DFT results

| formula | case | functional | remark | result |
|---|---|---|---|---|
| non-crystalline InGaZnO₄ formed by cooling at 270 kelvin per picosecond | H atom (of a hydroxyl; nearest O at 0.976 and 2.23 Å; its O has Zn at 2.05 Å (which has 4 O), Ga at 2.06 Å (5 O), In at 2.59 Å (6 O)) at interstitial H (charge +1; as a hydroxyl; nearest metals Ga at 2.4 Å, Zn at 2.5 Å, Zn at 2.6 Å, In at 2.9 Å and Zn at 2.9 Å) | HSE06 on r²SCAN geometries | such values missed their lab check, which had only other elements; a learned potential made the glass; includes a lasting rearrangement of the glass | quadrupole coupling C_Q of ²H 0.267 MHz; field-gradient asymmetry η 0.02 |
| NMe3 adsorbed on amorphous SiO2 with 4.1 OH per nm² | coverage 0.69 per nm², intact | HSE06-D3//r²SCAN+rVV10 | the same calculation in r2SCAN+rVV10 missed its lab check; one small patch, and a learned potential made the glass; the surface is metastable, as it has a lower form; at best metastable, as a reacted form is lower in r2SCAN+rVV10 | adsorption energy (negative if bound) -0.98 eV |
| elementary step SiH₃OH* + * → SiH₂OH* + H* on Ru(0001) | - | harmonic transition-state theory on rev-vdW-DF2 | this method missed its lab check on barriers; a bond is so stretched that an adsorbate may be little more than its pieces; it probably has a faster way to split; no saddle was found on the path; a reactant or product has no intact minimum | log10 of the backward rate constant in s⁻¹ (300 °C, per site at unit coverages) 7.6 |
| adsorbate-free amorphous HfO₂ | reaction [C2H6N]* + HfCl4 → Cl* + [C2H6N]HfCl3* at a full inhibitor layer of (dimethylamino)trimethylsilane (bound by SiMe3(NMe2) → SiC3H9* + C2H6N*; 0.8 per nm²), 1.19 nm² supercell | ωB97M-V//r²SCAN+rVV10 | not checked against measurements; one patch of a glass that a learned potential made; other bonds change too | reaction energy (from the separated reactants to the separated products) -0.29 eV |